First-principles data

## CH3C(C)C(CH3)CHO* + O* → CH3C(C)C(CH3)CO* + OH* on Ru(10-15)
RPBE//rev-vdW-DF2 results
remark: not checked against measurements
reaction energy at infinite separation of the adsorbed species: 0.02 eV

## Mo(OH)Cl4* + H* → MoCl4* + H2O* on Mo(110)
RPBE//rev-vdW-DF2 results
remark: this method puts whole depositions too far uphill
reaction energy at infinite separation of the adsorbed species: 0.24 eV

## the reaction CH2C(CH2)NC(CH2)N* → CH2C(CH2)N* + CH2CN* on Ni-terminated δ-Ni2Si(100) (axes b < a < c)
RPBE//rev-vdW-DF2 results
remark: not checked against measurements
reaction energy at infinite separation of the adsorbed species: -0.77 eV

## amorphous SiO2 with 4.1 Si-CH3 per nm², reaction SiMe3(NMe2) → SiMe3* + NMe2* (opening one of the surface's Si-O bonds; SiMe3(NMe2) = (dimethylamino)trimethylsilane), 1.45 nm² cell
optB88-vdW//r2SCAN+rVV10 results
remark: not checked against measurements; may include the release of crowding strain; one patch of a glass that a learned potential made; the slab may have a lower form
E(adsorbed products) − E(separated reactants): 0.62 eV

## NH2/NH-terminated β-Si3N4(0001) (6.0 and 6.0 nm⁻², respectively), etch step (*N)2Si(OH)2 + HCOOH(g) → (*N)Si(OCHO)(OH)2 + *NH (HCOOH breaking the Si-N back bond; once the site has reacted with 1 H2O; the site also has a dative bond to *NH2), 1.50 nm² surface cell
r2SCAN+rVV10 results
remark: not checked against measurements; other bonds change too
lowest reaction energy found among the sites, separated reactants to product: -1.52 eV

## H-terminated Ge(001)-(2×1) except at the reaction site, reaction Si2H5* → SiH* + SiH4(g) (elimination from an adsorbed fragment; the group's SiH3 leaves with one of its own H atoms) at the two atoms of one dimer (Ge-Si2H5 and Ge-H), 2.56 nm² surface cell
ωB97M-V//r2SCAN+rVV10 with a CCSD(T) cluster correction results
remark: not checked against measurements
reaction energy to the separated products: 1.99 eV
reaction energy, final state = products on the surface before desorption: 1.67 eV
desorption energy E_des (gaseous product): 0.32 eV

## *CH2NC → *CHNC + *H over Ir(111)
optB88-vdW//rev-vdW-DF2 results
remark: not checked against measurements
reaction energy at infinite separation of the adsorbed species: 0.28 eV